Calculated properties

4H-SiC in P63mc, Cl on C's site next to Si on C's site, 4H polytype, charge +2, spin 1/2, on the hexagonal site of C and the quasi-cubic site of C, about Cs symmetry, nucleus: Si with 4 C at 1.88 to 1.89 Å and 1 Si at 2.64 Å, 2.64 Å from the atom with the most spin, mean of 2 alike | DD-PBE0 on HSE06 geometries (remark: the isotropic part lacks core polarization) | isotropic ²⁹Si hyperfine coupling a -31.2 MHz | axial ²⁹Si hyperfine coupling b (A∥ = a + 2b) -0.76 MHz
diamond cubic silicon, Zn_Si–Coᵢ center, charge 0, spin 1/2, about Cs symmetry, nucleus: Si with 4 Si at 2.36 to 2.39 Å and 1 Co at 2.81 Å, 2.81 Å from the atom with the most spin, mean of 2 alike | DD-PBE0 on HSE06 geometries (remark: the ground state is unsure; may be spin-contaminated; the isotropic part lacks core polarization) | isotropic ²⁹Si hyperfine coupling a -23.0 MHz | axial ²⁹Si hyperfine coupling b (A∥ = a + 2b) 2.23 MHz
beta-silicon nitride in P6₃/m, no. 176, Mg_Si–Ti_Si center, charge -1, spin 1/2, about C1 symmetry, nucleus: Si with 4 N at 1.73 to 1.74 Å, 3.33 Å from the atom with the most spin | HSE06 hybrid DFT (remark: the isotropic part lacks core polarization) | isotropic ²⁹Si hyperfine coupling a 3.42 MHz | axial ²⁹Si hyperfine coupling b (A∥ = a + 2b) -0.58 MHz
zinc blende Si₀.₅Ge₀.₅, vanadium interstitial, an ordered alloy, charge 0, spin 1/2, about C3v symmetry, nucleus: Si with 4 Ge at 2.40 Å, 8.21 Å from the atom with the most spin, mean of 6 alike | r²SCAN on HSE06 geometries (remark: the ground state is unsure; the isotropic part lacks core polarization) | isotropic ²⁹Si hyperfine coupling a 5.05 MHz | axial ²⁹Si hyperfine coupling b (A∥ = a + 2b) 0.14 MHz
low quartz (silicon dioxide), Mg_Si–Sn_Si center, charge -1, spin 1/2, about C1 symmetry, nucleus: Si with 4 O at 1.60 to 1.63 Å, 3.37 Å from the atom with the most spin | HSE06 hybrid DFT (remark: HSE06, which gave the structure, may spread the hole too far; the isotropic part lacks core polarization) | isotropic ²⁹Si hyperfine coupling a 13.2 MHz | axial ²⁹Si hyperfine coupling b (A∥ = a + 2b) -1.78 MHz
disilicon dinitride oxide in Cmc2₁, no. 36, Al_Si–B_Si center, charge +1, spin 3/2, about C1 symmetry, nucleus: Si with 1 O at 1.60 Å and 3 N at 1.70 to 1.77 Å, 3.45 Å from the atom with the most spin | r²SCAN on HSE06 geometries (remark: the isotropic part lacks core polarization) | isotropic ²⁹Si hyperfine coupling a 8.15 MHz | axial ²⁹Si hyperfine coupling b (A∥ = a + 2b) 0.19 MHz
hafnon (hafnium orthosilicate), F_O–Ti_Hf center, charge -1, spin 1, about Cs symmetry, nucleus: Si with 4 O at 1.60 to 1.63 Å, 3.51 Å from the atom with the most spin | PBEsol on HSE06 geometries (remark: the isotropic part lacks core polarization) | isotropic ²⁹Si hyperfine coupling a -4.24 MHz | axial ²⁹Si hyperfine coupling b (A∥ = a + 2b) -0.26 MHz